Calculated properties

1. Ca4AuAg2 (space group R-3m), Cu substituting for Ag, 1 in 8: DFT (r2SCAN) substitution energy 0.57 eV
2. RuNi3Al4 (space group #123), Cu substituting for Ni (CuNi) (next to 8 Al and 6 Ni), sublattice concentration 1/12: PET-OMat-S (machine-learned potential) substitution energy 0.80 eV
3. In7AlSb8 (space group #1), Pb substituting for In (PbIn) (site 7 of 7), sublattice concentration 1/14: hybrid DFT (HSE06) (remark: doubtful) substitution energy 1.19 eV
4. Ba2Zn2PAsO (space group #8), Hg substituting for Zn (HgZn) (site 2 of 2), sublattice concentration 1/8: LAK (remark: doubtful: it includes the strain energy of another functional's geometry) substitution energy 1.80 eV
5. α-germanium telluride, Zn substituting for Ge (ZnGe), sublattice concentration 1/16: DFT (r2SCAN) substitution energy -0.43 eV
6. NbMnPt14 (space group #123), Pd substituting for Pt (PdPt) (site 1 of 5), sublattice concentration 1/28: DFT (r2SCAN) (remark: doubtful: it includes the strain energy of another functional's geometry) substitution energy -0.24 eV
7. AuAgIn4 (space group #123), Cd substituting for Ag (CdAg), sublattice concentration 1/4: DFT (PBEsol) (remark: doubtful) substitution energy 0.26 eV
8. TiAl3-type TaPd3, Cd substituting for Ta (CdTa), sublattice concentration 1/9: r2SCAN+rVV10 (remark: doubtful: it includes the strain energy of another functional's geometry) substitution energy 0.67 eV
9. TiMo2VS8 (space group #156), Ta substituting for Mo (Ta_Mo) (site 1 of 2), sublattice concentration 1/6: rVV10 substitution energy -0.55 eV
10. Ta3MnSe8 (space group #44), Bi substituting for Se (BiSe) (site 4 of 4), sublattice concentration 1/16: DFT (r2SCAN) (remark: not the ground state; doubtful: it includes the strain energy of another functional's geometry) substitution energy 0.76 eV
11. lanthanum cuprate (La2CuO4) (space group #64), Cd substituting for La (CdLa), sublattice concentration 1/8: DFT (r2SCAN) substitution energy 6.56 eV
12. MgSc2Ir (space group #225), Hf substituting for Sc (HfSc), sublattice concentration 1/16: DFT (LDA) (remark: doubtful: it includes the strain energy of another functional's geometry) substitution energy 0.23 eV
13. SrCu2Si2 (space group #139), Pt substituting for Cu (PtCu), sublattice concentration 1/10: mBEEF (remark: doubtful: it includes the strain energy of another functional's geometry) substitution energy -1.59 eV
14. In3GaBi4 (space group P-43m), Si substituting for Ga, 1 in 4: DFT (PBEsol) substitution energy 0.86 eV
15. PtNi5Sn2 (space group #139), Ge substituting for Sn (GeSn), sublattice concentration 1/8: PET-OMAD-S (machine-learned potential) substitution energy -0.16 eV
16. ThSi2-type yttrium disilicide, Re substituting for Si (ReSi), sublattice concentration 1/20: PET-OMAD-S (machine-learned potential) substitution energy 0.32 eV